Calculated properties

alpha-quartz SiO2 in P3221, P on Si's site next to interstitial H, net spin 1 μB at charge +1 and 0 μB at charge 0, in a metastable form at charge +1; DD-r2SCAN (remark: one charge is never the lowest (negative U); one vibration describes it poorly; from an extrapolated curve; such barriers missed their lab check, and real ones can be far lower); hole capture barrier Eb (classical, CCD, initial charge state q = 0) 0.35 eV
HfO2 in Pca21, no. 29, magnesium on the hafnium site, net spin 1 μB at charge +1 and 0 μB at charge 0, in a metastable form at charge 0; DFT-r2SCAN (remark: the same atoms are lower as another defect; from an extrapolated curve; such barriers missed their lab check, and real ones can be far lower); classical activation energy for electron capture at charge +1, from the CC diagram 2.36 eV; hole capture barrier Eb (classical, CCD, initial charge state q = 0) 0.13 eV; Eb (Marcus), hole capture, q = 0 0.15 eV
Si, complex formed by a substitutional antimony impurity and a substitutional antimony impurity, net spin 0 μB at charge +2 and 1 μB at charge +1; DD-r2SCAN (remark: the pair isn't bound at some charges; depends on the cell's size; from an extrapolated curve; such barriers missed their lab check, and real ones can be far lower); hole capture barrier Eb (classical, CCD, initial charge state q = +1) 2.40 eV
4H-SiC, aluminum on the carbon site, on the hexagonal site of C, net spin 2 μB at charge +1 and 1 μB at charge 0; DFT-HSE06 (remark: the same atoms are lower as another defect; the spin is unsure; from an extrapolated curve; such barriers missed their lab check, and real ones can be far lower); classical activation energy for electron capture at charge +1, from the CC diagram 1.44 eV; hole capture barrier Eb (classical, CCD, initial charge state q = 0) 0.68 eV
β-Si3N4 in P63/m, Tc on Si's site, net spin 1 μB at charge -2 and 0 μB at charge -3, in a metastable form at charge -2; DFT-r2SCAN (remark: one charge is never the lowest (negative U); from an extrapolated curve; such barriers missed their lab check, and real ones can be far lower); hole capture barrier Eb (classical, CCD, initial charge state q = -3) 2.33 eV
C in Fd-3m, no. 227, substitutional sulfur impurity, net spin 0 μB at charge 0 and 1 μB at charge -1; DD-r2SCAN (remark: a lower electronic state was found; from an extrapolated curve; such barriers missed their lab check, and real ones can be far lower); classical activation energy for electron capture at charge 0, from the CC diagram 0.01 eV
monoclinic ZrO2 in P21/c, no. 14, tin on the zirconium site, net spin 1 μB at charge -1 and 0 μB at charge -2; HISS (remark: one charge is never the lowest (negative U); from an extrapolated curve; such barriers missed their lab check, and real ones can be far lower); classical activation energy for electron capture at charge -1, from the CC diagram 0.01 eV
cubic In2O3, cadmium on the indium site, on the In site with 6 O neighbours at a mean 2.19 Å, net spin 1 μB at charge 0 and 0 μB at charge -1; HISS (remark: such barriers missed their lab check, and real ones can be far lower); classical activation energy for electron capture at charge 0, from the CC diagram 0.84 eV; non-radiative electron-capture barrier by Marcus theory, starting from charge state 0 1.17 eV
anatase (TiO2), bismuth on the titanium site, net spin 0 μB at charge +1 and 1 μB at charge 0; DFT-HSE06 (remark: one charge is never the lowest (negative U); the host also self-traps holes; such barriers missed their lab check, and real ones can be far lower); hole capture barrier Eb (classical, CCD, initial charge state q = 0) 1.00 eV; Eb (Marcus), hole capture, q = 0 0.90 eV
GaN, complex formed by aluminum on the gallium site and lithium on the gallium site, net spin 3 μB at charge +1 and 2 μB at charge 0; DFT-HSE06 (remark: the same atoms are lower as another defect; the spin is unsure; from an extrapolated curve; such barriers missed their lab check, and real ones can be far lower); hole capture barrier Eb (classical, CCD, initial charge state q = 0) 0.12 eV; Eb (Marcus), hole capture, q = 0 0.11 eV
HfZrO4 in Pc, no. 7, complex formed by magnesium on the hafnium site and an interstitial hydrogen atom, net spin 0 μB at charge +1 and 1 μB at charge 0; DD-r2SCAN (remark: one charge is never the lowest (negative U); one vibration describes it poorly; from an extrapolated curve; such barriers missed their lab check, and real ones can be far lower); classical activation energy for electron capture at charge +1, from the CC diagram 0.00 eV; non-radiative electron-capture barrier by Marcus theory, starting from charge state +1 0.02 eV
hexagonal La2O3 in P-3m1, interstitial O, net spin 0 μB at charge +2 and 1 μB at charge +1, in a metastable form at charge +1; DFT-r2SCAN (remark: one charge is never the lowest (negative U); one vibration describes it poorly; the host also self-traps holes; such barriers missed their lab check, and real ones can be far lower); hole capture barrier Eb (classical, CCD, initial charge state q = +1) 0.89 eV
β-Ga2O3, gold on the gallium site, on the Ga site with 6 O neighbours at a mean 2.00 Å, net spin 0 μB at charge 0 and 1 μB at charge -1; HISS (remark: the host also self-traps holes; from an extrapolated curve; such barriers missed their lab check, and real ones can be far lower); hole capture barrier Eb (classical, CCD, initial charge state q = -1) 1.17 eV
MgO, nitrogen on the oxygen site, net spin 1 μB at charge 0 and 0 μB at charge -1; DD-r2SCAN (remark: the carrier changes its orbital on the way; from an extrapolated curve; such barriers missed their lab check, and real ones can be far lower); hole capture barrier Eb (classical, CCD, initial charge state q = -1) 1.02 eV
ZnSe, gold on the zinc site, net spin 2 μB at charge +1 and 1 μB at charge 0; DFT-r2SCAN (remark: such barriers missed their lab check, and real ones can be far lower); hole capture barrier Eb (classical, CCD, initial charge state q = 0) 0.01 eV
α-Al2O3 in R-3c, Ta on Al's site, net spin 1 μB at charge -3 and 0 μB at charge -4, in a metastable form at charge -4; DD-r2SCAN (remark: one charge is never the lowest (negative U); such barriers missed their lab check, and real ones can be far lower); classical activation energy for electron capture at charge -3, from the CC diagram 0.04 eV; non-radiative electron-capture barrier by Marcus theory, starting from charge state -3 0.04 eV